tetragonal TiPdPtAu (I-4m2) / DFT-r2SCAN / energy of formation: -0.68 eV per atom
rhombohedral ScTiN2 (R-3m) / DFT-r2SCAN / mean on site force constant (Sc): 251 N/m / mean on site force constant (Ti): 205 N/m / mean on site force constant (N): 221 N/m
t-CPPD (Ca2P2O7·2H2O), hole carriers / r2SCAN with spin–orbit coupling (remark: The holes are so heavy that they may hop rather than move in bands, which the calculation assumes) / Seebeck coefficient at 600 K (doping 1e+18 per cm³): 803 μV/K / Seebeck coefficient at 600 K (doping 1e+19 per cm³): 605 μV/K / Seebeck coefficient at 600 K (doping 1e+20 per cm³): 406 μV/K / Seebeck coefficient at 600 K (doping 1e+21 per cm³): 207 μV/K
Na2SrP4O12 (P4/nbm), at 600 K / DFT-r2SCAN / frequency below which heat is carried (50%): 90 cm-1 / frequency below which heat is carried (90%): 789 cm-1
tetragonal ZrSnTe (P4/nmm) / DFT-r2SCAN / superconducting temperature at other mu star (0.10): 0.00 K / superconducting temperature at other mu star (0.16): 0.00 K
KPrTe2 (R-3m), at 300 K / r2SCAN+rVV10 / lattice thermal conductivity: 2.9 W/(m K) / isotopically pure lattice thermal conductivity: 2.9 W/(m K) / lattice thermal conductivity in 100 nm grains: 2.3 W/(m K) / lattice thermal diffusivity: 2.7 mm²/s / isochoric heat capacity: 1.08 MJ/(m³ K) / heat capacity weighted anharmonic linewidth percent of frequency: 1.4
monoclinic Co(VO)2(PO4)2 (P21/c) / r2SCAN+U / highest mode slope: 2.6 cm-1/GPa / highest mode Gruneisen parameter: 0.20 / bulk modulus: 88 GPa
cubic Si3As4 (P-43m) / DFT-r2SCAN / electron Frohlich coupling: 0.060 / electron polaron binding: 2.5 meV / electron polaron mass: 0.35 m_e / hole Frohlich coupling: 0.064 / hole polaron binding: 2.7 meV / hole polaron mass: 0.34 m_e
rhombohedral Sr7CaIr2O12 (R32) / PBEsol+U / highest polar longitudinal frequency: 569 cm-1
hexagonal MgAu2Ga (P63/mmc) / DFT-r2SCAN / resistivity rise at 300 K: 0.35 % per K / resistivity at 77 K: 1.7 μΩ cm / resistivity of 8nm wire along best of three axes at 300 K: 17 μΩ cm / current weighted mean free path at 300 K: 17 nm / Drude lifetime at 300 K: 13 fs / electronic thermal conductivity by Wiedemann Franz at 300 K: 85 W/(m K)
tetragonal MnZr(AsO4)2 (I-4m2), absolute temperature 600 K / r2SCAN+U / lattice thermal conductivity: 3.6 W/(m K) / isotopically pure lattice thermal conductivity: 3.6 W/(m K) / lattice thermal conductivity in 100 nm grains: 3.0 W/(m K) / lattice thermal diffusivity: 1.1 mm²/s / isochoric heat capacity: 3.18 MJ/(m³ K) / heat capacity weighted anharmonic linewidth percent of frequency: 3.7
orthorhombic SrCaZnAs2 (Cmc21), absolute temperature 600 K / r2SCAN+rVV10 / median free path (heat carriers): 9.8 nm / median speed (heat carriers): 2.2 km/s / median lifetime (heat carriers): 4.0 ps
NiRh2Se4 (C2/m) / DFT-r2SCAN / net moment: 0.00 μB per atom
BiCuS2 (Pnma) / r2SCAN+rVV10 / mean on site force constant (Bi): 113 N/m / mean on site force constant (Cu): 63 N/m / mean on site force constant (S): 116 N/m
double perovskite strontium magnesium molybdate (I4/m), n-type conduction / HSE06 with spin–orbit coupling / Seebeck coefficient at 300 K (doping 1e+18 per cm³): -629 μV/K / Seebeck coefficient at 300 K (doping 1e+19 per cm³): -432 μV/K / Seebeck coefficient at 300 K (doping 1e+20 per cm³): -242 μV/K / Seebeck coefficient at 300 K (doping 1e+21 per cm³): -98 μV/K
orthorhombic lanthanum yttrium sulfide (LaYS3) (Pnma), absolute temperature 600 K / r2SCAN+rVV10 / lattice thermal conductivity within one 100 nm grain (a): 0.75 W/(m K) / lattice thermal conductivity within one 100 nm grain (b): 0.71 W/(m K) / lattice thermal conductivity within one 100 nm grain (c): 0.64 W/(m K)